Computed values

Within HSE06, monoclinic Bi2 O7 Si2 [C2/m, no. 12] is found to have a volume per atom of 14 Å3/atom.
Within r2SCAN, the (100) facet of tetragonal Co-Ni-Cu compound CoNi2Cu [I4/mmm, no. 139] (film thickness 3.5 Å) is found to have a net spin moment of 0.9 μB/atom.
A neutral Ti monovacancy (13-fold site) in monoclinic titanium tantalum carbide (Ti3TaC) [C2/m, no. 12] (periodic cell with 30 atoms) was studied in r2SCAN+SOC, where its mean density of states in a window of roughly ±0.4 eV centred on E_F equals 0.872 states/eV per atom.
trigonal calcium silver sulfide (CaAg2S2) [P-3m1, no. 164] was studied in LDA, where its conduction-band effective mass equals 0.14 mₑ.
Within vdW-DF-C09, a sheet of ScInSnF6 [P3] (1 layer) is found to have a cleavage energy E_cl of 0.6 J/m2.
tetragonal Ca1 H1 Mg1 P1 [P4/nmm, no. 129] was studied in PBEsol, where its volume per atom equals 17 Å3/atom.
The (10-10) facet of hexagonal Zr-Ga-Al compound Zr6Ga2Al [P-62m, no. 189] (film thickness 6.5 Å) was studied in HSE06 (remark: doubtful: it includes the strain energy of another functional's geometry), where its surface energy equals 2.0 J/m2.
Within r2SCAN, the (001) surface of V6W5Mo [Immm] (12.9 Å film) is found to have a mean density of states in a window of roughly ±0.2 eV centred on E_F of 0.867 states/eV per atom.